[revPBE] SnGe4C (space group C2, monoclinic): formation energy = 0.47 eV/atom
[DFT-LDA] Cd2Hg2SeTe3 (space group Cm, monoclinic) (remark: doubtful: it includes the strain energy of another functional's geometry): formation energy = -0.23 eV/atom
[LAK] SrInSn (space group P6_3/mmc, hexagonal) (remark: doubtful: it includes the strain energy of another functional's geometry): formation energy = -0.52 eV/atom
[PET-OMat-S (machine-learned potential)] W2TaReS8 (space group P-6m2, hexagonal) (remark: doubtful: it includes the strain energy of another functional's geometry): formation energy = -0.71 eV/atom
[r2SCAN meta-GGA] ZnLaScO4 (space group I4mm, tetragonal): formation energy = -2.85 eV/atom
[vdW-DF-cx] InBN2 (space group P-6m2, hexagonal): formation energy = 0.98 eV/atom
[DFT-LDA] antiperovskite Sc3AlC: formation energy = -0.63 eV/atom
[DFT (PBE)] BaAl2TiO6 (space group P4/mmm): formation energy = -2.48 eV/atom
[rSCAN] Pb4C3Ge (space group P-4m2) (remark: doubtful: it includes the strain energy of another functional's geometry): formation energy = 1.20 eV/atom
[DFT (PBEsol)] HfNb4C2N3 (space group R3m, rhombohedral): formation energy = -1.13 eV/atom
[WC] TaNbP2 (space group P3m1, trigonal) (remark: doubtful: it includes the strain energy of another functional's geometry): formation energy = -0.16 eV/atom
[DFT (PBE)] Ag5AuSn2 (space group Pm, monoclinic) (remark: doubtful: it includes the strain energy of another functional's geometry): formation energy = -0.02 eV/atom
[DFT (PBEsol)] HfTi (space group C2): formation energy = 0.02 eV/atom
[PET-OMat-S (machine-learned potential)] NiReS4 (space group P2/m, monoclinic) (remark: doubtful: it relaxed to a cell whose proportions differ from the given one's by over 8%): formation energy = -0.24 eV/atom
[DFT (PBEsol)] Sr6N2PSb (space group P4/mmm): formation energy = -0.92 eV/atom
[PW91] NiCu (space group P-6m2, hexagonal): formation energy = 0.03 eV/atom
[DFT (PBE)] In2CuSn (space group C2/m, monoclinic) (remark: doubtful: it includes the strain energy of another functional's geometry): formation energy = 0.13 eV/atom
[PET-OMat-S (machine-learned potential)] TaNbWC3 (space group I4mm, tetragonal): formation energy = -0.30 eV/atom
[PET-OMat-S (machine-learned potential)] Hf3ZrN4 (space group Pm-3m, cubic): formation energy = -1.81 eV/atom
[PET-OMat-S (machine-learned potential)] Sn5Si3 (space group P-43m, cubic): formation energy = 0.15 eV/atom
[DFT (PBEsol)] Na2AgF4 (space group Cmmm, orthorhombic): formation energy = -2.05 eV/atom
[r2SCAN meta-GGA] In2NSb (space group P3m1, trigonal) (remark: doubtful: it includes the strain energy of another functional's geometry): formation energy = 0.22 eV/atom
[SevenNet-0 (machine-learned potential)] WAs (space group I4_1md, tetragonal): formation energy = 0.06 eV/atom
[DFT (PBE)] ScZrPd4 (space group F-43m): formation energy = -0.58 eV/atom